* C2/m Ga2O3(100) on C2/c Y2GeO5(10-1): r²SCAN+rVV10 work of separation per unit area 0.83 J m-2, smallest cross-interface atomic separation 1.95 Å, interface dipole potential step ΔV 0.03 eV
* Ca(001) on C(111) (diamond structure): r²SCAN+rVV10 (remark: this method failed its lab check) interface separation energy 1.47 J m-2, min(W_sep, 2γ_metal) 1.10 J m-2, wetting angle 0 deg
* FePt(101)/FeSe2(010) interface: r²SCAN+rVV10 (remark: this method failed a lab check: work of separation) work of separation per unit area 2.24 J m-2
* Os(10-11)/ScAlN2(110) [wurtzite (10-10)] interface: r²SCAN+rVV10 (remark: this method failed a lab check: work of separation) work of separation per unit area 3.13 J m-2
* PrHg(100)/Co2MnSn(100) interface: r²SCAN+rVV10 work of separation per unit area 3.13 J m-2, smallest cross-interface atomic separation 2.48 Å, contact potential difference Φ(PrHg) − Φ(Co2MnSn) -1.08 eV
* Fddd SrN6(011) on F-43m NbFeSb(110): r²SCAN+rVV10 work of separation per unit area 2.56 J m-2, smallest cross-interface atomic separation 1.72 Å, interface dipole potential step ΔV -0.09 eV
* PaAs(100)/As2Te3(100) interface: r²SCAN+rVV10 (remark: this method failed a lab check: work of separation) work of separation per unit area 0.58 J m-2
* Pa-3 PdSb2(110) on I-43d Th3Sb4(110): r²SCAN+rVV10 (remark: this method failed a lab check: work of separation) work of separation per unit area 1.62 J m-2
* CoGe(001)/SrS2(001) interface: r²SCAN+rVV10 (remark: this method failed a lab check: work of separation) work of separation per unit area 2.34 J m-2
* cubic PbTiO3(100)/NdOCl(001) interface: r²SCAN+rVV10 work of separation per unit area 0.65 J m-2, smallest cross-interface atomic separation 2.66 Å, interface dipole potential step ΔV 0.83 eV
* BaTiSi3O9(0001)/Rb2S3(110) interface: r²SCAN+rVV10 work of separation per unit area 0.45 J m-2, smallest cross-interface atomic separation 2.57 Å, interface dipole potential step ΔV 1.23 eV
* Os(0001)/SnO2-ended cubic perovskite-type BaSnO3(001): r²SCAN+rVV10 (remark: this method failed a lab check: a work of adhesion's change between two substrates) interface separation energy 2.40 J m-2, min(W_sep, 2γ_metal) 2.40 J m-2, wetting angle 110 deg
* β-W(110)/ZrS3(001) interface: r²SCAN+rVV10 (remark: this method failed a lab check: work of separation) work of separation per unit area 3.49 J m-2
* Os(0001)/Al2O3(100) (β-gallia type): r²SCAN+rVV10 (remark: this method failed a lab check: a work of adhesion's change between two substrates) interface separation energy 0.76 J m-2, min(W_sep, 2γ_metal) 0.76 J m-2, wetting angle 142 deg
* PbBrF(001)/As2Te3(100) interface: r²SCAN+rVV10 work of separation per unit area 0.20 J m-2, smallest cross-interface atomic separation 3.64 Å, interface dipole potential step ΔV 0.04 eV
* Fm-3m GdSb(100) on P63/mmc Nd(0001): r²SCAN+rVV10 work of separation per unit area 1.76 J m-2, smallest cross-interface atomic separation 3.28 Å, contact potential difference Φ(GdSb) − Φ(Nd) 0.74 eV